Computed values

According to DFT-LDA, the (100) surface of SrSc2HfGe2 [I4mm] (8.5 Å film) has a vacuum work function of 2.82 eV.